[AK13] NaInHfF₆ (P312), (10-10) in-plane biaxial strain of +3% (remark: doubtful): CBM effective mass = 2.43 m0
[r²SCAN] Ru₈GaGe₂ (Immm): ΔHf = 0.1 eV/atom
[BEEF-vdW] C₆H₁₁AuCl₂S₃ (P2₁2₁2₁): hole eff. mass (directional harmonic avg.) = 5.006 m0
[SCAN] OsSe₄ (C2/m) (remark: doubtful: it includes the strain energy of another functional's geometry): ΔHf = 0.0 eV/atom